Calculated properties

Q: What does r²SCAN give for Ni2Pt3Au [P4/mmm]?
A: The abs(CQ) for Au is 5.91 MHz and the frequency of the uppermost Au NQR line is 2.96 MHz.

Task: estimate the r2SCAN+rVV10 result for Pd2IrTe6 [P-31m].
Answer: abs(CQ) for Ir 147 MHz and frequency of the uppermost Ir NQR line 73.3 MHz

Task: estimate the r²SCAN result for Y2FeAuC [P4/mmm].
Answer: abs(CQ) for Au 27.9 MHz and frequency of the uppermost Au NQR line 14.0 MHz

Task: estimate the r²SCAN result for Ti3Mn2Ir [P4/mmm].
Answer: abs(CQ) for Ir 209 MHz and frequency of the uppermost Ir NQR line 104 MHz

Task: estimate the r²SCAN result for Ti2IrZn2 [Cmmm].
Answer: abs(CQ) for Ir 61.8 MHz and frequency of the uppermost Ir NQR line 31.8 MHz

Q: What does r²SCAN give for TaAuAl [P4/nmm]?
A: The abs(CQ) for Au is 274 MHz and the frequency of the uppermost Au NQR line is 137 MHz.

Task: estimate the r²SCAN result for Cr2Ni5Ir2 [P-1].
Answer: abs(CQ) for Ir 139 MHz and frequency of the uppermost Ir NQR line 73.3 MHz

Task: estimate the r²SCAN result for Sr2Ir2Si [C2/c].
Answer: abs(CQ) for Ir 661 MHz and frequency of the uppermost Ir NQR line 350 MHz

Q: What does r²SCAN give for BaAu4In2 [I4/mcm]?
A: The abs(CQ) for Au is 186 MHz and the frequency of the uppermost Au NQR line is 104 MHz.

Q: What does r2SCAN+rVV10 give for La2HgI6 [P-31m]?
A: The abs(CQ) for Hg is 2.78 MHz and the frequency of the uppermost Hg NQR line is 1.39 MHz.

Task: estimate the r2SCAN+rVV10 result for RbHg2RuBr8 [P-1].
Answer: abs(CQ) for Hg 277 MHz and frequency of the uppermost Hg NQR line 150 MHz

Q: What does r²SCAN give for LaRhIr2B2 [Cmmm]?
A: The abs(CQ) for B is 0.171 MHz and the frequency of the uppermost B NQR line is 0.091 MHz.

Q: What does r²SCAN give for Li2HgGeF8 [C2/m]?
A: The abs(CQ) for Hg is 360 MHz and the frequency of the uppermost Hg NQR line is 196 MHz.

Q: What does r2SCAN+rVV10 give for K3NpSb3Se8 [R-3m]?
A: The abs(CQ) for Sb is 34.2 MHz and the frequency of the uppermost Sb NQR line is 9.07 MHz.

Q: What does r2SCAN+rVV10 give for KAuI6 [P-1]?
A: The abs(CQ) for Au is 177 MHz and the frequency of the uppermost Au NQR line is 91.7 MHz.

Task: estimate the r2SCAN+rVV10 result for MgIrCl6 [C2].
Answer: abs(CQ) for Ir 108 MHz and frequency of the uppermost Ir NQR line 54.6 MHz

Task: estimate the r²SCAN result for LaAuAl3 [I4mm].
Answer: abs(CQ) for Au 15.6 MHz and frequency of the uppermost Au NQR line 7.81 MHz

Task: estimate the r²SCAN result for BaAuGa2Ge [I-4m2].
Answer: abs(CQ) for Au 177 MHz and frequency of the uppermost Au NQR line 88.5 MHz

Task: estimate the r²SCAN result for CaAu2Al [R-3m].
Answer: abs(CQ) for Au 301 MHz and frequency of the uppermost Au NQR line 150 MHz

Q: What does r2SCAN+rVV10 give for MgHgSn2P4 [I-4]?
A: The abs(CQ) for Hg is 30.5 MHz and the frequency of the uppermost Hg NQR line is 15.3 MHz.

Task: estimate the r²SCAN result for La2Au3Ga6 [P-62m].
Answer: abs(CQ) for Au 53.3 MHz and frequency of the uppermost Au NQR line 28.3 MHz

Q: What does r2SCAN+rVV10 give for KIrP [P4/nmm]?
A: The abs(CQ) for Ir is 173 MHz and the frequency of the uppermost Ir NQR line is 86.5 MHz.

Q: What does r²SCAN give for Na2AuZn3 [R-3m]?
A: The abs(CQ) for Au is 161 MHz and the frequency of the uppermost Au NQR line is 80.5 MHz.

Q: What does r²SCAN give for Bi6IrO12 [R-3]?
A: The abs(CQ) for Ir is 88.7 MHz and the frequency of the uppermost Ir NQR line is 44.3 MHz.

Task: estimate the r²SCAN result for GdIrSi3 [I4mm].
Answer: abs(CQ) for Ir 203 MHz and frequency of the uppermost Ir NQR line 101 MHz

Task: estimate the r²SCAN result for ScTi3Ir4 [P4/mmm].
Answer: abs(CQ) for Ir 120 MHz and frequency of the uppermost Ir NQR line 66.1 MHz

Task: estimate the r²SCAN result for Y2CoAuAl4 [Amm2].
Answer: abs(CQ) for Au 204 MHz and frequency of the uppermost Au NQR line 104 MHz

Task: estimate the r²SCAN result for HfZrAuC [R3m].
Answer: abs(CQ) for Zr 1.01 MHz, frequency of the uppermost Zr NQR line 0.303 MHz, gold electric field gradient (Vzz) -33.1 ×10²¹ V/m², quadrupole asymmetry parameter for gold 0.00, abs(CQ) for Au 438 MHz and frequency of the uppermost Au NQR line 219 MHz

Q: What does r2SCAN+rVV10 give for La3Au3Sb4 [I-43d]?
A: The abs(CQ) for Au is 35.0 MHz and the frequency of the uppermost Au NQR line is 17.5 MHz.

Q: What does r²SCAN give for LiEu2IrO6 [P2_1/c]?
A: The abs(CQ) for Ir is 69.4 MHz and the frequency of the uppermost Ir NQR line is 36.7 MHz.

Task: estimate the r²SCAN result for Pt2AgAu [R-3m].
Answer: abs(CQ) for Au 27.6 MHz and frequency of the uppermost Au NQR line 13.8 MHz

Task: estimate the r²SCAN result for Ni2IrPd [R-3m].
Answer: abs(CQ) for Ir 167 MHz and frequency of the uppermost Ir NQR line 83.7 MHz